Calculated properties

1. BaMnO3 (No. 160), +4.5% biaxial strain in the (0001) plane, other dimensions held: PBEsol (remark: doubtful) mean electron mass 3.31 m_e
2. half-Heusler NiSiTi: WC mean electron mass 0.87 m_e
3. CrN5NbW3 (No. 156): PBE density of states within about 0.2 eV of the Fermi level 0.591 states/eV per atom, spin polarisation near the Fermi level 27.76 %
4. CrN2Ta (No. 174): LAK density of states within about 0.4 eV of the Fermi level 0.366 states/eV per atom, spin polarisation near the Fermi level 29.76 %, largest spin moment on one atom 2.078 μB
5. CoSiC (F-43m): PET-OMat-S (machine-learned potential) lowest optical phonon at the zone centre (negative if imaginary) -215.4 cm⁻¹
6. I3Y, nanosheet, on the lattice of BiI3: HSE06 calculated smallest direct gap 4.319 eV
7. C4Mo3Si2Ta3 (No. 164): PBEsol density of states within about 0.4 eV of the Fermi level 0.542 states/eV per atom
8. C5Hf2Mo2W (No. 166), -2% biaxial strain in the (0001) plane: PBEsol density of states within about 0.2 eV of the Fermi level 0.488 states/eV per atom, energy relative to the unstrained cell 15.44 meV/atom, mean in-plane stress, positive in tension -10.33 GPa